DFT results

Compound, System, Functional, Result
gaseous Si(SH)3, name: tris(sulfanyl)silicon, ωB97X-D3(BJ), zero-point energy 0.822 eV; lowest harmonic wavenumber 126 cm-1; highest harmonic wavenumber 2743 cm-1
gaseous MoI3, name: molybdenum triiodide, ωB97X-D3(BJ), zero-point energy 0.056 eV